DFT results

With r2SCAN+SOC, we obtain for Cu6SnWSe4S4 (space group Imm2) (+2.4% biaxial strain in the (010) plane) a ΔE vs. the undeformed cell of 7.335 meV per atom and a ⟨σ∥⟩ (tension positive) of 2.285 GPa.

Calculations on AlPS4 (space group #82) ((001)-plane biaxial strain: +1.5%) with PET-OMat-S (machine-learned potential) yield a ΔE vs. the undeformed cell of 0.691 meV per atom and a ⟨σ∥⟩ (tension positive) of 0.406 GPa.

With BEEF-vdW, we obtain for InGaSTe (space group P-3m1) (-0.5% biaxial strain in the (0001) plane) a ΔE vs. the undeformed cell of 0.388 meV per atom and a ⟨σ∥⟩ (tension positive) of -0.336 GPa.

Calculations on rock salt BaO ((001)-plane biaxial strain: +1.2%) with SevenNet-l3i5 (machine-learned potential) yield a ΔE vs. the undeformed cell of 2.388 meV per atom and a ⟨σ∥⟩ (tension positive) of 1.401 GPa.

With PET-OMAD-S+D3(BJ) (machine-learned potential), we obtain for K4ZnSb2 (space group R-3m) (-2% biaxial strain in the (10-10) plane) a ΔE vs. the undeformed cell of 3.252 meV per atom and a ⟨σ∥⟩ (tension positive) of -0.705 GPa.

Calculations on AsTe2 (space group C2/m) (+3% shear strain between [001] and [010]) with PET-OMat-S (machine-learned potential) yield a ΔE vs. the undeformed cell of 0.392 meV per atom and a shear stress τ of 0.145 GPa.

With MACE-MPA-0 (machine-learned potential), we obtain for InAl2P2As (space group #119) ((110)-plane biaxial strain: -1.5%) a ΔE vs. the undeformed cell of 3.213 meV per atom and a ⟨σ∥⟩ (tension positive) of -1.475 GPa.

Calculations on V2MoCr (space group #225) (uniaxial [110] strain of -0.75%) with MACE-MPA-0 (machine-learned potential) yield a ΔE vs. the undeformed cell of 0.326 meV per atom and a uniaxial stress (tension positive) of -1.038 GPa.